Computed values

CCSD(T)//PBE0-D3(BJ) gives the gas-phase reaction InH2Cl → InHCl + H (remark: not checked against measurements) a bond dissociation enthalpy, ΔH_298 of 290.8 kJ mol⁻¹.

r2SCAN predicts that a Zn atom (bonded to 5 O; 3.80 Å from the defect) at an O vacancy (charge +2; the missing O was bonded to 4 In; nearest metals In at 2.1 Å, In at 2.2 Å, In at 2.4 Å, In at 2.8 Å and In at 3.6 Å) in indium zinc oxide (amorphous, 5 In per 1 Zn) (remark: not checked against measurements; a learned potential made the glass; without the cell's charged background, about 0.2 eV higher per unit of positive charge; with the core hole its sign may differ) has an initial-state Zn 1s core-level binding energy shift relative to the Zn average in the defect-free film of 0.38 eV and an initial-state Zn 1s core-level shift (CLS) from the same atom's binding energy in the pristine structure of 0.23 eV.

HSE06-D3(BJ)//r²SCAN+rVV10 with a ωB97M-V cluster correction predicts that the reaction CH3* + H* → CH4(g) (recombinative desorption) at two bonded surface atoms (Si-CH3 and Si-H) on H-terminated Si(110) except at the reaction site (1.25 nm² cell) (remark: not checked against measurements) has a net reaction energy to the desorbed, separated products of 2.00 eV, a reaction energy to the adsorbed products, before desorption of 1.81 eV and a desorption energy of the gaseous product of 0.19 eV.

ωB97X-D3(BJ) predicts that gaseous W(CO)4(PH3)⁺ (doublet, cation of: tetracarbonyl(phosphine)tungsten) has a zero point energy (ZPE) of 1.646 eV.

CCSD(T)//ωB97X-D3(BJ) gives the gas-phase dissociative electron attachment e⁻ + ZrCl2(NMe2) → ZrCl2 + NMe2⁻ (remark: not checked against measurements) a thermochemical threshold Eth(0 K) of 3.76 eV.

r²SCAN+rVV10 gives antipolar Pbca ZrO2 co-doped with 6.25% La and 3.12% Si on the cation sublattice and charge-compensated by 1.56% vacancies on the O sublattice (stress-free, one quasi-random Zr29La2SiO63 cell) (remark: not checked against measurements) a total energy difference with respect to the polar Pca2_1 polymorph of -2.1 meV per formula unit.

PBEsol predicts that Zr3Al4C6 (space group R-3m) (r2SCAN structure) has a G/A (ballistic) across (0001) of 0.0778 ×10¹⁵ S/m², a G/A (ballistic) across (10-10) of 0.270 ×10¹⁵ S/m², a G/A (ballistic) across (11-20) of 0.276 ×10¹⁵ S/m² and a G/A (ballistic) across (10-11) of 0.269 ×10¹⁵ S/m².

r²SCAN+rVV10 predicts that the reaction Ta-O + H2O → Ta-OH + H-O of one molecule with one Ta-O bond in a-Ta2O5 (at one 1.92 Å bond picked for a low product, with the attacked Ta bonded to 6 O, and the leaving O to 2 Ta at an angle of 143° to the bond, with the molecule beside it, before it reacts) (remark: a learned potential made the glass; other bonds change too) has a Ta···O separation of the attacked centre and the leaving atom of 1.92 Å, an internuclear distance r between the attacked tantalum and the oxygen of the attacking molecule of 3.19 Å, an O–H distance (O from the molecule, H the transferred atom) of 0.99 Å and an O···H distance (leaving atom to transferred atom) of 2.70 Å.